DFT results

compound & method & remark & result \\
\hline
P-doped a-Ti$_{0.33}$Si$_{0.67}$/Si contact (sample 1, dopant on Si site 12 in the film, coordination 4 Ti + 4 Si) & r²SCAN (VASP, relaxed) & - & E$_{seg}$ relative to the bulk -0.66 eV; electron barrier height shift 0.031 eV; volume change on adding the dopant -0.495 Å3 \\
substitutional In on Ge site 3 of plane 4, with 2 Ge and 2 Si nearest neighbors, in sample 10 of an amorphous Ti$_{0.50}$(Si,Ge)0.50 contact to Si$_{0.5}$Ge$_{0.5}$ & r²SCAN & - & volume change on adding the dopant 4.31 Å3; energy remaining after the dopant is removed 0.00085 eV; abs(ΔV) remaining after removal of the dopant 0.62 Å3 \\
gallium dopant replacing silicon at site 1 of atomic plane 3 (coordinated by 4 Si) at the interface between silicon and amorphous Ti$_{0.50}$Si$_{0.50}$, sample 11 & a tunnelling model on HSE06 + SOC & - & base-10 logarithm of the contact resistivity in Ω·cm² -8.85 \\
N diffusion hop along the C–O–Si⁴⁺ path with C on one Si⁴⁺ site in a-SiO$_2$ (model A, across 2, ∠Si–O–Si = 123°) & HSE & - & formation energy E$_f$ relative to the atom in bulk crystalline Si 1.47 eV \\
(100) twist grain boundary (Σ5) of Cu decorated with O in interstitial void no. 2 & r²SCAN & - & grain boundary excess volume 0.576 Å; GB resistance-area product (RA) 0.507 fΩ m² \\
oxygen on Co(0001), after 30 L of O2 at 200 K & BEEF-vdW (VASP) & - & differential O adsorption energy at the final coverage -2.04 eV; average O adsorption energy -2.27 eV \\
O/Mo(110) (81 L O$_2$ at 450 K) & r²SCAN (VASP) & - & differential O adsorption energy at the final coverage -3.79 eV; average O adsorption energy -4.14 eV \\
Σ11(113) Cu GB with co-segregated S (interstitial position 2) and O (small-volume substitutional site) in a 2-fold cell & PET-MAD (a learned potential) & - & per-defect segregation energy -0.26 eV; interfacial energy of the grain boundary -0.0400 J/m2; grain boundary excess volume 1.26 Å \\
Al(SiH$_3$) insertion into H$_3$Si-OH & MP2 (Psi4, basis: jun-cc-pV(Q+d)Z) & - & insertion TS energy relative to isolated reactants -5.26 kJ mol⁻¹ \\
phosphorus migrating along the Si²⁺–O–Si²⁺ linkage in model A of the Si(110)–SiO$_2$ boundary (across 24, 146° Si–O–Si angle) & HSE06 (CP2K, on a learned potential's structure) & - & formation energy E$_f$ relative to the atom in bulk crystalline Si 4.17 eV \\
O on Al/Mg/Al(111) (ε = -3%) & the mean of r²SCAN and BEEF-vdW & a layer is far from its own lattice & O adsorption energy at 1/4 ML coverage -4.23 eV; ΔE$_{ads}$(O, 1/4 → 1/2 ML) -4.34 eV; surface–subsurface layer swap energy with adsorbed O -0.008 eV atom⁻¹ \\
substitutional B on Ge site 2, coordinated by 3 Ti, 2 Ge and 1 Si, in atomic layer 1 of the Si$_{0.5}$Ge$_{0.5}$/amorphous Ti$_{0.50}$(Si,Ge)0.50 interface (sample 2) & r²SCAN & - & volume change on adding the dopant -15.3 Å3; energy remaining after the dopant is removed 0.0018 eV; abs(ΔV) remaining after removal of the dopant 0.74 Å3 \\
atom of selenium inserted among 1 Ti, 4 Ge and 4 Si neighbours in a void of the amorphous Ti$_{0.50}$(Si,Ge)0.50 contact film on Si$_{0.5}$Ge$_{0.5}$ (sample no. 3, site no. 1) & r²SCAN (our DFT code, on VASP's structure) & - & E$_{seg}$ relative to the bulk -1.59 eV; electron barrier height shift 0.047 eV \\
O/Pd(111) (300 L O$_2$ at 600 K) & r²SCAN (VASP) & - & differential O adsorption energy at the final coverage -1.59 eV; average O adsorption energy -1.60 eV \\
O/Ru(0001) (30 L O$_2$ at 400 K) & kinetic Monte Carlo on the mean of r²SCAN and BEEF-vdW & - & O adatom coverage 0.67 ML \\
CF(OH) insertion into H$_3$CH$_2$Si-NH$_2$ & CCSD(T) at the basis limit & - & BE of the complex -58.76 kJ mol⁻¹; insertion TS energy relative to isolated reactants 54.24 kJ mol⁻¹; reaction energy ΔE -124.00 kJ mol⁻¹ \\
Σ5(310) grain boundary in Mo with C at interstitial site 1, O at interstitial site 2 and substitutional C at the tight site & r²SCAN (our DFT code, on a learned potential's structure, mesh ang: 32) & - & per-defect segregation energy -1.86 eV \\
Σ3 (110) twist boundary in copper with interstitial sulfur at position 1 & PET-MAD (a learned potential, grain ang: 14, relaxed ang: 9) & - & per-defect segregation energy -0.42 eV; grain boundary excess volume 0.851 Å \\
S hopping along Si³⁺-O-Si⁴⁺ at a Si(110)/SiO2 interface, model B (across 26: Si-O-Si 138°) & HSE & - & hopping barrier 0.23 eV \\
(10$\bar{1}$4) ruthenium grain boundary doped with O interstitially in void 1 and substitutionally on the tightly packed Ru site & r²SCAN (CP2K, on a learned potential's structure, mesh ang: 28, transmission mesh ang: 130) & - & GB resistance-area product (RA) 0.781 fΩ m² \\
Si hopping along O-Si⁴⁺-O at a Si(110)/SiO2 interface, model B (around 28: Si-O-Si 152° and 157°) & r²SCAN (CP2K, on a learned potential's structure) & - & hopping barrier 0.74 eV \\
atom of antimony inserted among 2 Ti and 8 Si neighbours in a void of the amorphous Ti$_{0.50}$Si$_{0.50}$ contact film on Si (sample no. 6, site no. 3) & HSE06 + SOC & - & E$_{seg}$ relative to the bulk 1.04 eV; electron barrier height shift 0.130 eV \\
Al substituting for Si in atomic layer 1 (site 1, coordinated by 3 Ti, 2 Ge and 1 Si) in sample 3 of an amorphous Ti$_{0.62}$(Si,Ge)0.38 contact on Si$_{0.5}$Ge$_{0.5}$ & HSE06 + SOC & - & E$_{seg}$ relative to the bulk -0.95 eV; electron barrier height shift -0.05 eV \\
second structure of the Σ = 11 (332) CSL boundary in rhodium co-doped with C (interstitial position 1 and the compressed lattice site), H (interstitial position 2) and S (the expanded lattice site) & HSE06 (our DFT code, on a learned potential's structure, coarse mesh) & - & per-defect segregation energy -0.31 eV; interfacial energy of the grain boundary 0.99 J/m2 \\
+8%-strained Ru(1 ML)/Ir(111) surface with adsorbed oxygen & r²SCAN (VASP) & - & O adsorption energy at 1/4 ML coverage -3.34 eV; ΔE$_{ads}$(O, 1/4 → 1/2 ML) -2.58 eV \\
(10$\bar{1}$2) grain boundary in ruthenium with sulfur replacing the host atom at the compressed site & LDA (Quantum ESPRESSO, on a learned potential's structure, mesh ang: 32) & - & per-defect segregation energy -1.85 eV \\
Si hopping along Al(for Si⁰)-Si¹⁺-O at a Si(110)/SiO2 interface, model E (entry 58: Si-Si 2.35 Å, Si-O-Si 147°) & HSE & - & hopping barrier 1.76 eV \\
oxygen on a monolayer of Tc on Ir(111) at +4% strain & HSE06 (our DFT code, free layers: 2, layers: 4) & - & O adsorption energy at 1/4 ML coverage -4.21 eV; ΔE$_{ads}$(O, 1/4 → 1/2 ML) -3.60 eV; adsorbate-induced work function change at 1/4 ML 0.05 eV \\
O adsorbed on monolayer Mo on Au(111) & BEEF-vdW (Quantum ESPRESSO, free layers: 2, k points: 12, layers: 4) & - & O adsorption energy at 1/4 ML coverage -4.65 eV \\
-1.5%-strained Ni(1 ML)/Pd(111) surface with adsorbed oxygen & BEEF-vdW (VASP) & - & O adsorption energy at 1/4 ML coverage -3.62 eV; surface-normal vibrational wavenumber of O at 1/4 ML 127 cm-1 \\
a Σ3(112) grain boundary in Rh with P in hole 1 and Cl in hole 3 & PET-MAD (a learned potential) & - & per-defect segregation energy -1.47 eV; interfacial energy of the grain boundary -1.80 J/m2; grain boundary excess volume 1.59 Å \\
B hopping along Si⁰-Si³⁺-S(for O) at a Si(110)/SiO2 interface, model B (entry 1: Si-Si 2.43 Å, Si-O-Si 123°) at -3.0% strain with charge +1 & r²SCAN (VASP, on a learned potential's structure) & - & energy change ΔE of the diffusion jump 1.06 eV \\